When Bi1 In1 Mn1 O6 (No. 163) is calculated with r2SCAN+U, the bismuth 6s occupation number per atom is 1.0, the mean energy of the filled bismuth 6s states measured from the valence band edge is -8.81 eV, the bismuth 6p occupation number per atom is 1.1, the mean energy of the filled bismuth 6p states measured from the valence band edge is -4.06 eV, the manganese 3d occupation number per atom is 4.8 and the mean energy of the filled manganese 3d states measured from the valence band edge is -3.74 eV.